Relaxed structures from a DFT study of the reaction Si-C + HBr → Si-Br + H-C of one molecule with one Si-C bond in organosilicate glass (SiCOH) with CH2 as a quarter of its bridges (modelled as Si32C16O48H32)

They can include metastable forms, forms that only their symmetry keeps from distorting, and reference structures, such as a clean host or a free molecule. Many lattices were held, and may come from another functional. Learned potentials proposed many of the starting structures, and made any amorphous part.

A cell of the film with the gas or its products, at a minimum along the reaction's path (1 Br, 16 C, 33 H, 48 O and 32 Si atoms), relaxed in r2SCAN+rVV10:
130
Lattice="12.08 0.0068 0.0927 0.0092 11.5785 -0.2185 0.0942 -0.2168 11.8765" pbc="T T T"
O 8.818 7.158 -0.027
O 8.522 0.627 0.124
O 2.38 2.058 0.345
H 10.304 3.974 0.307
C 6.657 5.447 0.418
H 1.247 9.583 0.366
Si 8.509 5.658 0.605
H 3.877 6.689 0.696
O 11.216 7.997 0.677
Si 1.516 3.297 0.947
Si 3.248 0.842 0.982
O 4.72 1.355 1.353
C 1.448 9.347 1.409
H 2.483 8.991 1.474
Si 11.398 1.48 1.644
O 7.141 2.236 1.649
Si 8.266 1.045 1.683
C 4.027 6.475 1.766
O 1.1 6.555 1.793
Si 0.273 7.975 1.772
O 0.316 2.725 1.867
O 2.426 4.233 1.857
Si 5.561 5.406 1.927
H 6.88 10.676 1.868
O 11.979 0.09 2.249
H 4.252 7.436 2.246
O 2.539 0.301 2.337
Si 5.655 2.304 2.314
O 5.178 3.847 2.251
C 9.78 1.811 2.415
H 9.608 2.893 2.41
Si 2.427 5.768 2.354
C 9.126 5.828 2.373
H 9.675 6.777 2.363
Si 1.271 10.895 2.371
C 7.623 11.209 2.482
H 9.874 5.063 2.623
H 8.43 10.49 2.683
O 6.382 6.008 3.222
H 10.697 8.916 3.439
H 9.86 1.518 3.472
C 11.588 8.279 3.54
Si 7.912 5.884 3.769
C 5.694 1.634 4.036
O 2.305 5.631 3.972
H 11.268 7.335 4.003
O 1.17 10.569 3.963
H 4.802 10.267 4.079
Si 6.763 0.111 4.3
H 4.673 1.427 4.387
O 2.116 8.187 4.54
H 6.212 9.312 4.487
O 8.096 4.445 4.557
H 7.914 8.215 4.62
Si 0.746 9.112 4.57
H 6.075 2.439 4.679
C 5.717 10.27 4.696
C 8.186 7.236 5.031
Si 2.228 6.685 5.17
H 9.274 7.287 5.211
O 7.964 0.395 5.419
Si 8.398 4.146 6.111
O 0.898 6.472 6.083
O 3.525 6.511 6.098
H 0.569 1.81 6.225
C 0.173 9.241 6.319
H 0.837 3.547 6.402
O 10.001 4.021 6.376
Si 5.108 10.245 6.43
H 11.239 9.664 6.451
O 7.7 2.756 6.556
Si 8.349 1.272 6.718
Si 7.493 6.94 6.737
O 4.1 8.995 6.682
O 9.959 1.466 6.893
C 0.447 2.657 6.913
O 5.898 7.121 6.911
H 0.839 9.931 6.855
O 4.278 0.04 6.955
O 7.741 5.328 7
Si 4.351 7.454 7.111
Si 0.265 7.572 7.121
Si 10.72 2.87 7.305
O 10.892 6.993 7.579
H 8.586 8.921 7.64
O 6.276 10.131 7.585
O 7.823 0.619 8.081
C 8.318 7.941 8.051
H 6.481 4.687 8.234
O 2.908 1.793 8.263
O 1.226 7.687 8.415
Si 3.865 0.512 8.463
Si 1.425 2.409 8.463
O 3.822 7.232 8.63
Si 6.807 11.235 8.676
Si 9.778 7.113 8.753
H 7.579 8.124 8.84
O 10.367 3.23 8.871
Br 5.256 4.267 8.872
O 2.994 10.883 8.911
H 10.619 10.409 8.961
O 1.692 3.884 9.092
H 9.959 0.462 9.16
O 9.3 5.633 9.223
Si 2.438 7.444 9.448
C 5.394 0.703 9.495
O 0.588 1.448 9.472
H 5.752 1.738 9.475
C 10.388 11.271 9.601
Si 10.225 4.49 9.91
O 7.667 10.497 9.851
O 11.678 5.235 10.042
O 10.492 7.902 9.993
Si 1.127 4.832 10.263
Si 2.484 10.363 10.347
O 2.071 6.152 10.368
O 2.612 8.748 10.395
Si 11.92 0.391 10.535
H 5.16 0.467 10.538
O 0.931 10.78 10.563
Si 9.013 10.799 10.753
H 8.879 3.197 11.497
O 3.398 11.013 11.532
O 1.064 3.982 11.62
C 9.544 4.07 11.569
Si 10.06 8.032 11.555
H 6.544 4.322 11.714
H 6.436 6.064 11.651
O 9.425 9.522 11.696
O 11.494 1.154 11.9

A cell of the film with the gas or its products, at a minimum along the reaction's path (1 Br, 16 C, 33 H, 48 O and 32 Si atoms), relaxed in r2SCAN+rVV10:
130
Lattice="12.08 0.0068 0.0927 0.0092 11.5785 -0.2185 0.0942 -0.2168 11.8765" pbc="T T T"
O 8.774 7.1 -0.051
O 8.551 0.61 0.151
H 10.035 3.716 0.248
O 2.416 2.045 0.393
H 1.28 9.533 0.358
C 6.589 5.434 0.499
Si 8.459 5.584 0.555
O 11.185 7.973 0.69
Si 3.289 0.821 1.004
Si 1.548 3.28 0.993
H 3.909 6.82 0.957
O 4.759 1.342 1.374
C 1.457 9.309 1.407
H 2.482 8.931 1.494
Si 11.418 1.476 1.639
Si 8.285 1.023 1.71
O 7.168 2.225 1.697
O 1.084 6.539 1.799
Si 0.257 7.96 1.775
O 0.338 2.707 1.9
O 2.439 4.225 1.914
H 6.886 10.654 1.858
C 4.022 6.473 1.997
Si 5.565 5.387 2.053
O 12.017 0.066 2.17
H 9.86 6.561 2.223
O 2.581 0.254 2.349
O 5.186 3.819 2.347
C 9.207 5.682 2.255
Si 1.289 10.87 2.347
Si 5.678 2.28 2.362
Si 2.376 5.748 2.442
C 9.81 1.756 2.454
H 9.629 2.834 2.529
H 9.866 4.833 2.469
C 7.628 11.177 2.482
H 4.241 7.371 2.592
H 8.434 10.454 2.674
O 6.484 5.959 3.281
H 10.666 8.956 3.364
H 9.916 1.397 3.487
C 11.54 8.308 3.519
Si 8.065 5.861 3.691
O 1.144 10.58 3.942
O 2.09 5.598 4.041
H 11.181 7.387 3.994
H 8.525 8.239 4.013
C 5.69 1.57 4.065
H 4.899 10.118 4.074
Si 6.781 0.064 4.309
H 4.663 1.334 4.375
O 8.277 4.442 4.504
O 2.016 8.181 4.574
Si 0.674 9.145 4.566
H 6.354 9.273 4.583
H 6.038 2.36 4.744
C 8.4 7.388 4.693
C 5.783 10.201 4.726
Si 2.045 6.683 5.216
H 9.293 7.32 5.321
H 7.543 7.597 5.34
O 7.993 0.392 5.397
Si 8.503 4.171 6.069
O 0.713 6.538 6.141
O 3.357 6.493 6.118
H 0.654 1.772 6.236
C 0.11 9.334 6.313
H 0.883 3.517 6.37
O 10.089 4.027 6.409
H 11.204 9.819 6.447
Si 5.131 10.209 6.442
O 7.779 2.784 6.509
Si 8.395 1.284 6.676
O 4.125 8.954 6.687
O 10.011 1.44 6.827
O 7.854 5.428 6.816
H 0.824 9.995 6.824
O 4.282 0 6.948
C 0.507 2.633 6.901
O 5.74 6.934 7.008
Si 4.213 7.405 7.128
Si 0.09 7.68 7.146
Si 10.779 2.824 7.284
O 10.645 7.235 7.537
O 6.291 10.141 7.61
Si 6.952 6.266 7.842
H 7.82 8.494 7.888
O 7.862 0.641 8.045
O 2.955 1.82 8.249
Si 3.89 0.523 8.446
Si 1.467 2.424 8.462
O 1.032 7.727 8.469
O 3.638 7.209 8.626
C 7.939 7.644 8.565
Si 6.842 11.279 8.657
Si 9.658 7.068 8.815
O 10.421 3.105 8.865
O 3.023 10.914 8.931
H 10.671 10.385 9.007
O 1.706 3.899 9.104
Br 5.976 4.751 9.139
O 9.368 5.5 9.115
H 9.98 0.424 9.156
H 5.783 1.821 9.317
C 5.435 0.786 9.437
O 0.633 1.453 9.466
Si 2.278 7.47 9.464
H 7.516 7.956 9.527
C 10.42 11.261 9.622
O 7.687 10.545 9.843
Si 10.222 4.367 9.886
O 10.47 7.814 10.018
O 11.644 5.131 10.109
Si 1.113 4.804 10.298
O 1.956 6.187 10.405
O 2.546 8.774 10.385
Si 2.495 10.393 10.36
Si 11.94 0.428 10.544
H 5.222 0.643 10.502
O 0.957 10.837 10.607
Si 9.03 10.794 10.763
H 8.626 3.186 11.277
C 9.383 3.96 11.466
O 3.443 11.007 11.537
Si 10.025 7.982 11.569
O 1.121 3.954 11.652
O 9.39 9.478 11.676
H 6.429 4.315 11.81
H 6.35 6.056 11.75
O 11.496 1.22 11.889

A cell of the film after the reaction (1 Br, 16 C, 33 H, 48 O and 32 Si atoms), relaxed in r2SCAN+rVV10:
130
Lattice="12.08 0.0068 0.0927 0.0092 11.5785 -0.2185 0.0942 -0.2168 11.8765" pbc="T T T"
O 8.771 7.102 -0.049
O 8.553 0.612 0.153
H 9.993 3.687 0.237
O 2.422 2.045 0.399
H 1.264 9.547 0.357
C 6.58 5.446 0.503
Si 8.45 5.584 0.552
O 11.182 7.974 0.692
Si 3.298 0.822 1.005
Si 1.554 3.281 0.993
H 3.911 6.824 0.973
O 4.768 1.345 1.372
C 1.457 9.312 1.401
H 2.482 8.931 1.469
Si 11.423 1.477 1.639
Si 8.289 1.022 1.713
O 7.176 2.228 1.705
O 1.085 6.543 1.799
Si 0.258 7.963 1.774
O 0.339 2.712 1.898
O 2.441 4.227 1.918
H 6.873 10.663 1.854
C 4.021 6.475 2.012
Si 5.565 5.39 2.062
O 12.031 0.07 2.167
C 9.207 5.67 2.249
H 9.871 6.54 2.217
Si 1.299 10.871 2.346
O 2.594 0.251 2.35
Si 5.685 2.281 2.365
O 5.192 3.82 2.353
Si 2.373 5.75 2.446
C 9.817 1.744 2.462
H 9.855 4.811 2.456
C 7.623 11.174 2.479
H 9.634 2.82 2.561
H 4.238 7.372 2.61
H 8.421 10.441 2.662
O 6.489 5.962 3.286
H 10.671 8.965 3.362
H 9.927 1.365 3.489
C 11.543 8.315 3.519
Si 8.07 5.858 3.691
O 1.152 10.582 3.941
O 2.078 5.598 4.044
H 11.18 7.394 3.993
H 8.531 8.233 4.004
C 5.69 1.566 4.067
H 4.898 10.113 4.079
Si 6.781 0.058 4.309
H 4.662 1.329 4.373
O 8.28 4.439 4.504
O 2.017 8.18 4.571
Si 0.678 9.149 4.565
H 6.353 9.269 4.588
H 6.037 2.355 4.749
C 8.412 7.385 4.689
C 5.783 10.198 4.73
Si 2.044 6.684 5.218
H 9.31 7.321 5.31
H 7.561 7.596 5.341
O 7.996 0.385 5.396
Si 8.502 4.167 6.069
O 0.716 6.545 6.148
O 3.362 6.492 6.11
H 0.647 1.752 6.241
C 0.114 9.342 6.312
H 0.886 3.498 6.354
O 10.088 4.023 6.412
H 11.21 9.831 6.445
Si 5.129 10.208 6.445
O 7.777 2.779 6.505
Si 8.394 1.28 6.674
O 4.123 8.953 6.689
O 10.01 1.438 6.829
O 7.849 5.422 6.815
H 0.832 10.002 6.821
O 4.281 0.001 6.948
C 0.506 2.622 6.896
O 5.738 6.932 7.009
Si 4.211 7.403 7.126
Si 0.091 7.69 7.148
Si 10.78 2.82 7.284
O 10.646 7.245 7.536
O 6.287 10.14 7.615
Si 6.951 6.263 7.842
H 7.815 8.491 7.882
O 7.861 0.638 8.043
O 2.957 1.828 8.251
Si 3.89 0.529 8.446
Si 1.465 2.426 8.46
O 1.026 7.74 8.475
O 3.63 7.204 8.621
C 7.938 7.643 8.561
Si 6.84 11.279 8.659
Si 9.658 7.072 8.812
O 10.428 3.106 8.866
O 3.022 10.919 8.93
H 10.67 10.39 9.004
O 1.693 3.906 9.095
Br 5.976 4.75 9.144
O 9.374 5.502 9.107
H 9.98 0.429 9.161
H 5.785 1.823 9.326
C 5.434 0.788 9.439
O 0.635 1.453 9.466
Si 2.276 7.473 9.464
H 7.515 7.957 9.523
C 10.421 11.263 9.624
O 7.686 10.548 9.845
Si 10.219 4.367 9.886
O 10.467 7.815 10.019
O 11.637 5.13 10.128
Si 1.11 4.807 10.298
O 1.95 6.191 10.404
O 2.552 8.778 10.382
Si 2.499 10.396 10.36
Si 11.943 0.429 10.545
H 5.218 0.638 10.502
O 0.961 10.839 10.609
Si 9.031 10.795 10.765
H 8.589 3.202 11.244
C 9.36 3.958 11.453
O 3.449 11.009 11.536
O 1.135 3.953 11.648
Si 10.023 7.982 11.57
O 9.389 9.479 11.678
H 6.41 4.335 11.806
H 6.343 6.077 11.765
O 11.498 1.222 11.889

A cell of the film after the reaction (1 Br, 16 C, 33 H, 48 O and 32 Si atoms), relaxed in r2SCAN+rVV10:
130
Lattice="12.08 0.0068 0.0927 0.0092 11.5785 -0.2185 0.0942 -0.2168 11.8765" pbc="T T T"
H 6.215 6.465 -0.054
O 8.723 7.303 -0.002
O 2.176 2.004 0.419
H 10.158 4.024 0.41
H 1.308 9.417 0.417
C 6.567 5.556 0.458
Si 8.422 5.794 0.63
H 3.717 6.389 0.688
O 11.144 7.991 0.725
Si 8.015 1.022 0.966
O 6.909 2.208 1.03
Si 1.292 3.221 1.03
Br 6.718 10.752 0.983
Si 3.073 0.823 1.082
Si 11.156 1.317 1.489
C 1.369 9.262 1.492
O 4.481 1.386 1.561
H 2.396 8.954 1.724
C 3.88 6.268 1.77
O 0.99 6.457 1.831
Si 0.187 7.891 1.83
O 12.045 2.641 1.858
Si 5.497 5.347 1.981
C 9.415 1.547 2.08
H 9.241 2.633 2.131
O 2.145 4.055 2.096
O 11.761 -0.012 2.193
Si 5.719 2.221 2.173
H 4.058 7.285 2.153
O 5.26 3.763 2.316
O 2.307 0.265 2.392
Si 2.278 5.633 2.436
C 9.017 5.942 2.404
H 9.528 6.911 2.426
Si 1.059 10.835 2.379
H 9.794 5.197 2.626
H 9.169 10.774 2.856
H 8.031 9.449 2.994
H 9.352 1.204 3.116
O 6.278 5.982 3.28
H 10.576 8.73 3.513
C 8.421 10.326 3.511
C 11.502 8.146 3.606
C 6.394 1.548 3.769
Si 7.821 5.924 3.821
H 7.165 2.291 4.033
O 0.91 10.539 3.971
O 2.204 5.644 4.056
H 11.243 7.182 4.065
H 4.713 10.725 4.106
Si 7.071 11.456 4.195
H 5.776 9.349 4.312
H 8.946 9.998 4.417
H 5.606 1.734 4.524
O 8.119 4.498 4.602
O 2.039 8.226 4.58
Si 0.613 9.066 4.609
H 7.504 8.198 4.673
C 5.599 10.376 4.659
C 8 7.303 5.057
H 9.068 7.56 5.13
Si 2.228 6.736 5.218
O 7.889 0.338 5.769
O 3.61 6.596 6.017
Si 8.409 4.2 6.168
O 0.993 6.502 6.244
H 0.567 1.867 6.271
O 10.014 4.059 6.441
C 0.093 9.224 6.369
Si 5.082 10.318 6.424
H 0.85 3.601 6.466
H 11.149 9.62 6.527
O 7.706 2.81 6.601
Si 7.469 6.95 6.802
O 4.128 9.043 6.769
H 0.759 9.956 6.847
Si 8.344 1.353 6.905
O 4.24 0.093 7.003
O 9.963 1.524 7.01
C 0.464 2.707 6.972
O 7.763 5.367 7.049
O 5.89 7.126 7.085
Si 4.348 7.483 7.145
Si 0.26 7.59 7.219
Si 10.737 2.928 7.387
O 6.324 10.261 7.495
O 10.907 6.942 7.63
H 8.64 8.934 7.614
C 8.348 7.974 8.052
O 7.836 0.802 8.321
O 2.953 1.86 8.351
Si 3.868 0.543 8.528
Si 1.442 2.431 8.514
O 3.729 7.147 8.608
O 1.161 7.787 8.551
H 10.23 0.122 8.709
Si 6.819 11.263 8.686
Si 9.768 7.111 8.774
H 7.625 8.2 8.842
H 10.904 10.107 8.891
O 10.399 3.278 8.959
O 3.009 10.906 8.973
O 1.643 3.89 9.194
O 9.267 5.654 9.271
C 10.553 11.054 9.314
O 0.634 1.389 9.461
Si 2.413 7.445 9.506
C 5.393 0.683 9.579
H 5.767 1.714 9.634
O 7.72 10.343 9.693
Si 10.197 4.538 9.984
O 10.489 7.887 10.018
O 11.645 5.283 10.147
Si 11.947 0.269 10.42
Si 1.087 4.851 10.356
O 2.042 6.166 10.44
O 2.717 8.733 10.445
Si 2.511 10.34 10.397
Si 9.124 10.753 10.431
H 5.132 0.383 10.6
O 0.94 10.686 10.563
O 8.714 0.596 11.368
H 8.736 3.345 11.507
C 9.452 4.17 11.627
H 6.455 4.51 11.645
Si 10.041 8.099 11.562
O 9.557 9.663 11.589
O 3.346 11.019 11.62
O 1.024 4.015 11.721
O 11.389 0.979 11.762

A cell of the film with the gas or its products, at a minimum along the reaction's path (1 Br, 16 C, 33 H, 48 O and 32 Si atoms), relaxed in r2SCAN+rVV10:
130
Lattice="11.7516 0.0653 0.281 0.067 12.158 -0.0849 0.2799 -0.0834 11.991" pbc="T T T"
Si 5.622 5.765 0.101
H 5.139 3.381 0.184
O 7.228 6.073 0.181
H 4.789 8.069 0.159
C 4.538 11.684 0.175
H 5.16 0.379 0.317
Si 2.789 6.663 0.566
O 1.991 0.704 0.662
C 4.561 7.157 0.729
Si 8.138 7.282 0.776
O 7.255 10.488 0.923
C 5.237 4.15 0.963
Si 1.692 2.236 1.084
O 1.706 7.733 1.175
O 0.154 10.94 1.165
O 2.671 5.306 1.485
H 6.091 3.855 1.588
O 9.429 6.704 1.57
Si 10.3 11.194 1.599
O 0.272 2.275 1.821
H 4.744 7.372 1.786
H 9.363 1.338 1.852
O 7.171 8.046 1.86
Si 4.218 11.067 1.895
O 2.889 2.77 2.038
Si 3.711 4.177 2.022
O 2.689 10.571 2.021
Si 6.742 9.577 2.167
O 5.153 9.779 2.286
O 9.773 9.902 2.471
Si 1.146 10.787 2.468
C 9.82 0.628 2.554
Si 1.142 7.847 2.7
O 4.484 0.054 3.084
Si 10.032 6.569 3.084
O 11.612 6.937 3.122
O 0.706 9.351 3.115
H 9.067 0.417 3.326
Si 11.324 1.453 3.312
O 9.847 5.012 3.539
O 4.152 4.481 3.563
O 7.451 9.956 3.58
C 0.767 0.072 3.656
O 2.369 7.448 3.679
Si 9.01 9.493 3.849
H 1.712 0.57 3.912
C 9.113 7.689 4.237
H 8.084 7.312 4.313
H 0.442 11.866 4.532
Si 4.608 0.525 4.623
H 0.418 2.86 4.606
O 4.179 2.092 4.676
C 11.115 2.637 4.732
H 4.979 6.753 4.71
Si 4.698 3.602 4.808
O 6.327 3.611 4.841
H 7.058 0.767 4.892
Si 10.14 4.19 4.918
O 9.559 10.384 5.091
Si 2.634 7.125 5.242
H 9.584 7.554 5.221
H 6.536 11.348 5.317
C 6.25 0.265 5.438
O 1.793 5.762 5.538
O 3.562 11.912 5.467
H 10.858 2.04 5.618
C 4.424 6.992 5.628
O 8.759 3.82 5.679
O 10.933 5.255 5.883
H 4.772 7.971 5.978
Si 7.229 3.841 6.209
O 4.238 4.254 6.219
O 2.022 8.284 6.223
Si 0.541 5.333 6.47
H 7.186 6.306 6.467
O 11.224 8.949 6.588
Si 10.167 10.177 6.578
Si 4.851 5.658 6.841
O 10.961 11.557 6.934
O 2.08 1.493 6.969
O 0.923 3.872 7.035
C 6.707 5.46 6.979
Si 3.183 0.31 7.052
Si 6.177 0.86 7.21
Si 0.724 8.323 7.195
H 7.992 9.356 7.397
C 6.976 2.508 7.497
O 4.59 0.875 7.643
Si 1.013 2.444 7.72
C 0.333 6.615 7.787
H 7.978 2.298 7.905
C 8.86 9.854 7.851
O 2.678 11.268 7.874
O 11.291 1.818 7.976
H 7.033 5.49 8.026
O 6.946 11.937 8.163
H 6.416 2.962 8.329
O 4.113 5.875 8.285
Si 10.901 0.305 8.371
O 1.006 9.321 8.45
H 11.083 6.634 8.512
H 1.051 6.379 8.584
H 9.29 9.124 8.552
H 5.523 10.312 8.773
Si 8.281 11.31 8.839
Br 5.272 8.903 8.9
O 9.407 0.272 8.994
Si 1.586 10.757 8.968
O 0.325 11.803 9.025
O 1.422 2.632 9.259
O 3.745 3.739 9.831
Si 4.024 5.346 9.82
Si 2.652 2.644 10.285
H 2.563 7.242 10.288
O 3.351 1.18 10.371
O 7.931 10.88 10.366
O 5.495 5.554 10.498
H 8.327 8.056 10.518
H 3.074 9.806 10.588
C 2.352 10.633 10.625
H 1.741 5.727 10.674
C 2.7 6.255 10.758
H 9.963 8.229 11.162
H 1.576 10.34 11.345
Si 3.161 -0.059 11.45
C 8.9 8.368 11.403
H 5.336 10.832 11.582
O 2.004 3.045 11.717
Si 8.583 10.182 11.681
O 9.946 10.972 12.093

A cell of the film with the gas or its products, at a minimum along the reaction's path (1 Br, 16 C, 33 H, 48 O and 32 Si atoms), relaxed in r2SCAN+rVV10:
130
Lattice="11.7516 0.0653 0.281 0.067 12.158 -0.0849 0.2799 -0.0834 11.991" pbc="T T T"
Si 2.88 6.582 0.377
O 2.351 0.694 0.548
C 4.656 7.047 0.472
H 5.643 0.242 0.599
Si 8.202 7.14 0.572
C 5.325 4.037 0.779
O 7.33 10.325 0.793
O 1.801 7.649 0.997
Si 1.803 2.142 1.05
O 0.199 10.95 1.18
O 2.801 5.25 1.339
H 6.188 3.739 1.388
O 9.459 6.538 1.4
H 4.866 7.256 1.524
C 5.224 0.293 1.597
Si 10.34 11.124 1.61
H 4.615 1.192 1.695
O 7.204 7.865 1.653
O 2.798 10.629 1.744
O 0.389 1.987 1.767
Si 3.832 4.118 1.881
H 9.397 1.258 1.981
O 2.947 2.754 2
Si 6.749 9.386 1.971
O 5.161 9.594 2.028
Si 4.332 10.999 2.159
H 6.064 0.399 2.299
O 9.819 9.773 2.386
Si 1.295 10.73 2.378
Si 1.226 7.741 2.517
C 9.867 0.513 2.637
Si 10.081 6.453 2.907
O 11.647 6.893 2.916
O 0.902 9.261 2.965
Si 11.428 1.295 3.331
H 9.151 0.29 3.438
O 4.349 4.366 3.406
O 9.93 4.886 3.353
O 7.409 9.754 3.408
O 2.423 7.259 3.496
C 0.966 12.095 3.583
Si 8.971 9.347 3.709
O 4.269 11.364 3.725
H 1.814 0.473 3.945
C 9.147 7.547 4.083
H 8.134 7.134 4.184
O 4.263 1.885 4.38
H 0.545 2.876 4.466
H 0.605 11.659 4.525
Si 4.795 3.389 4.623
H 4.985 6.723 4.589
C 11.252 2.596 4.65
O 6.415 3.341 4.752
Si 10.197 4.107 4.761
Si 4.492 0.346 4.893
O 9.408 10.305 4.936
H 6.921 0.641 5.042
Si 2.635 7.034 5.082
H 9.641 7.423 5.056
O 1.786 5.693 5.435
O 8.825 3.71 5.526
C 4.41 6.876 5.513
H 11.044 2.061 5.586
H 6.441 11.26 5.631
C 6.148 0.176 5.667
O 10.911 5.258 5.687
O 3.301 0.026 5.926
O 4.275 4.057 6.011
H 4.753 7.822 5.952
O 1.973 8.248 5.961
Si 7.304 3.708 6.096
H 7.14 6.182 6.187
Si 0.478 5.358 6.324
O 11.222 9.116 6.402
Si 10.057 10.241 6.407
Si 4.844 5.474 6.647
O 10.7 11.724 6.654
C 6.712 5.348 6.76
Si 0.69 8.361 6.947
O 0.798 3.929 6.973
H 7.916 9.405 7.255
Si 3.154 0.515 7.444
Si 6.155 0.895 7.381
O 2.03 1.671 7.419
C 7.112 2.48 7.494
C 0.214 6.69 7.565
C 8.799 9.868 7.715
H 8.131 2.188 7.789
Si 0.795 2.604 7.83
H 7.051 5.46 7.798
O 4.604 1.084 7.902
O 11.133 1.907 7.887
Si 10.746 0.367 8.15
O 4.102 5.665 8.088
O 2.729 11.333 8.111
H 10.936 6.745 8.223
O 1.053 9.291 8.222
O 6.877 11.934 8.293
H 6.715 3.034 8.358
H 0.874 6.479 8.418
H 9.232 9.104 8.376
Si 8.251 11.279 8.794
O 9.322 0.294 8.896
Si 1.43 10.726 8.855
O 11.941 11.826 8.961
O 0.967 3.004 9.387
Si 3.995 5.202 9.638
O 3.546 3.632 9.716
O 2.733 1.153 10.073
H 2.7 7.215 10.13
Si 2.319 2.72 10.223
O 5.492 5.321 10.285
H 8.619 8.006 10.339
O 8.064 10.755 10.304
H 1.747 5.768 10.471
C 2.748 6.208 10.576
C 1.699 10.692 10.645
Br 4.827 11.033 10.644
Si 2.882 12.034 11.018
H 2.091 9.76 11.061
H 0.731 10.881 11.106
H 10.17 8.14 11.169
C 9.087 8.277 11.295
Si 8.719 10.076 11.611
O 1.939 3.029 11.755
Si 5.967 5.544 11.85
O 7.574 5.89 11.873
H 5.163 7.875 11.893
H 5.478 3.172 12.008
O 10.026 10.933 12.081

A cell of the film after the reaction (1 Br, 16 C, 33 H, 48 O and 32 Si atoms), relaxed in r2SCAN+rVV10:
130
Lattice="11.7516 0.0653 0.281 0.067 12.158 -0.0849 0.2799 -0.0834 11.991" pbc="T T T"
Si 2.883 6.568 0.376
C 4.658 7.032 0.47
H 5.575 0.263 0.584
O 2.378 0.68 0.555
Si 8.199 7.125 0.577
C 5.319 4.017 0.766
O 7.322 10.309 0.813
O 1.804 7.634 0.999
Si 1.818 2.121 1.062
O 0.198 10.928 1.191
O 2.804 5.236 1.338
H 6.185 3.701 1.362
O 9.46 6.528 1.402
H 4.868 7.242 1.523
C 5.222 0.271 1.608
Si 10.339 11.106 1.629
O 7.199 7.843 1.662
H 4.643 1.177 1.794
O 0.4 1.954 1.77
O 2.795 10.611 1.756
Si 3.837 4.107 1.881
H 9.394 1.239 2.003
O 2.95 2.744 2.018
Si 6.741 9.362 1.985
O 5.154 9.571 2.043
Si 4.328 10.979 2.17
H 6.108 0.318 2.26
O 9.817 9.758 2.409
Si 1.292 10.707 2.39
Si 1.23 7.718 2.52
C 9.872 0.496 2.656
Si 10.083 6.435 2.908
O 11.651 6.869 2.916
O 0.903 9.235 2.974
Si 11.437 1.276 3.341
O 9.931 4.867 3.349
O 4.37 4.361 3.4
O 7.401 9.721 3.424
H 9.164 0.272 3.464
O 2.427 7.231 3.497
C 0.963 12.068 3.598
Si 8.964 9.323 3.725
O 4.273 11.351 3.736
H 1.813 0.438 3.97
C 9.153 7.524 4.091
H 8.143 7.105 4.199
O 4.289 1.878 4.369
H 0.563 2.881 4.444
H 0.591 11.631 4.534
Si 4.816 3.383 4.616
H 5.001 6.742 4.6
C 11.272 2.589 4.651
O 6.436 3.337 4.75
Si 10.209 4.094 4.76
Si 4.501 0.341 4.894
H 6.93 0.614 5.048
O 9.383 10.28 4.959
Si 2.644 7.022 5.085
H 9.654 7.4 5.061
O 8.843 3.702 5.537
O 1.801 5.681 5.455
C 4.418 6.875 5.522
H 11.083 2.062 5.596
H 6.435 11.242 5.644
C 6.153 0.159 5.674
O 10.928 5.251 5.674
O 3.301 0.045 5.925
O 1.976 8.243 5.949
O 4.29 4.048 6.003
H 4.745 7.82 5.978
Si 7.319 3.701 6.099
H 7.15 6.174 6.194
Si 0.481 5.357 6.329
O 11.251 9.168 6.415
Si 10.05 10.254 6.42
Si 4.854 5.464 6.645
O 10.646 11.761 6.639
C 6.722 5.339 6.764
Si 0.703 8.369 6.945
O 0.791 3.937 7.001
H 7.951 9.362 7.324
Si 3.161 0.52 7.449
Si 6.166 0.886 7.384
O 2.035 1.675 7.433
C 7.127 2.469 7.493
H 8.146 2.175 7.785
Si 0.799 2.606 7.848
H 7.057 5.452 7.803
C 11.946 6.768 7.831
C 8.827 9.864 7.755
O 4.615 1.081 7.905
O 11.135 1.911 7.907
Si 10.737 0.372 8.149
O 4.106 5.648 8.085
O 2.743 11.331 8.11
H 10.904 6.768 8.176
O 1.099 9.267 8.234
O 6.89 11.929 8.3
H 6.734 3.022 8.36
H 0.823 6.492 8.426
H 9.301 9.13 8.423
Si 1.442 10.718 8.848
Si 8.261 11.279 8.82
O 9.332 0.294 8.932
O 11.944 11.796 8.915
O 0.974 2.993 9.408
Si 4 5.194 9.636
O 3.553 3.624 9.724
O 2.748 1.145 10.079
H 2.698 7.205 10.131
Si 2.33 2.71 10.236
O 5.498 5.318 10.279
O 8.054 10.759 10.329
H 8.583 8.005 10.35
H 1.751 5.754 10.467
C 2.75 6.197 10.573
C 1.682 10.706 10.645
Br 4.817 10.992 10.643
Si 2.889 12.023 11.021
H 2.045 9.769 11.076
H 0.711 10.923 11.088
H 10.149 8.129 11.153
C 9.069 8.268 11.299
Si 8.709 10.067 11.628
O 1.954 3.012 11.769
Si 5.969 5.529 11.847
O 7.576 5.871 11.878
H 5.166 7.858 11.89
H 5.451 3.162 11.987
O 10.019 10.917 12.102
